* tetragonal CaY$_2$C$_6$ in I4/mmm, wavelength: 532, thickness: 10: PBEsol, for the best-conducting or the mean polarisation ħω_p of the lowest plasmon (most conductive polarisation or polarisation average) 2.38 eV